{"compound": "Sn3TeI2Br2", "space_group": "No. 164", "method": "r2SCAN+rVV10", "formation energy [eV/atom]": -0.55}
{"compound": "Sc-Sn compound Sc6Sn5", "space_group": "No. 72", "method": "DFT-r2SCAN", "formation energy [eV/atom]": -0.73}
{"compound": "wurtzite BeO", "space_group": "P63mc", "method": "DFT-r2SCAN", "formation energy [eV/atom]": -2.98, "lab value": "formation enthalpy -143.1 kcal/mol (298 K)"}
{"compound": "platinum gallium silicide (Pt3Ga5Si)", "space_group": "No. 156", "method": "DFT-r2SCAN", "formation energy [eV/atom]": -0.60}
{"compound": "calcium magnesium zirconium boride (CaMg6ZrB4)", "space_group": "No. 156", "method": "DFT-PBEsol", "formation energy [eV/atom]": -0.28}
{"compound": "LaTi2O5F", "space_group": "No. 62", "method": "DFT-r2SCAN", "formation energy [eV/atom]": -3.63}
{"compound": "CaC4O4", "space_group": "C2/c", "method": "DFT-r2SCAN", "formation energy [eV/atom]": -1.24}
{"compound": "BiTa3H2S6", "space_group": "C2/m", "system": "no spin", "method": "optB86b-vdW", "formation energy [eV/atom]": -0.92}
{"compound": "Lu-Cd compound LuCd3", "space_group": "No. 63", "method": "DFT-r2SCAN", "formation energy [eV/atom]": -0.25}
{"compound": "ThPSe", "space_group": "P4/nmm", "method": "r2SCAN+rVV10", "formation energy [eV/atom]": -1.65}
{"compound": "yttrium cadmium oxide (Y3CdO)", "space_group": "No. 221", "method": "DFT-r2SCAN", "formation energy [eV/atom]": -1.46}
{"compound": "RuPSe", "space_group": "P21/c", "method": "DFT-r2SCAN", "formation energy [eV/atom]": -0.70}
{"compound": "GeSb2I2", "space_group": "No. 166", "method": "r2SCAN+rVV10", "formation energy [eV/atom]": -0.15}
{"compound": "sodium aluminum phosphide (Na3AlP2)", "space_group": "No. 72", "method": "DFT-r2SCAN", "formation energy [eV/atom]": -0.66}
{"compound": "NbSe2Br2", "space_group": "No. 12", "method": "HSE06+D3", "formation energy [eV/atom]": -0.86}
{"compound": "PtCdSn", "space_group": "P4/nmm", "method": "DFT-r2SCAN", "formation energy [eV/atom]": -0.41}